Within r2SCAN meta-GGA, orthorhombic Bi$_2$Pd$_8$Se (Immm, no. 71) is found to have a states at the Fermi level of 0.53 per eV per atom.
Within r2SCAN meta-GGA, TiNi15Si4 (P4/mmm) is found to have a states at the Fermi level of 0.48 per eV per atom.
orthorhombic GaLa$_2$Ni$_2$ (Immm, no. 71) was studied in r2SCAN meta-GGA, where its states at the Fermi level equals 0.70 per eV per atom.
tetragonal GeS$_3$Sc$_4$ (I4/mmm, no. 139) was studied in r2SCAN meta-GGA, where its states at the Fermi level equals 0.37 per eV per atom.
Within r2SCAN meta-GGA, orthorhombic Ir$_2$La$_2$NiScSn$_3$ (Amm2, no. 38) is found to have a states at the Fermi level of 0.46 per eV per atom.
monoclinic FeTaTi$_4$ (C2/m, no. 12) was studied in r2SCAN meta-GGA, where its states at the Fermi level equals 0.89 per eV per atom.
monoclinic AsGe$_2$Sc$_6$Te$_3$ (C2/m, no. 12) was studied in r2SCAN meta-GGA, where its states at the Fermi level equals 0.24 per eV per atom.
orthorhombic AgAuCa (Imm2, no. 44) was studied in r2SCAN meta-GGA, where its states at the Fermi level equals 0.32 per eV per atom.